Simulation summary

Y3Sc2 (space group C2/c), (001) surface, 8.3 Å film by LDA => density of electronic states g(E) within roughly 0.2 eV on either side of the Fermi level 2.103 states/eV per atom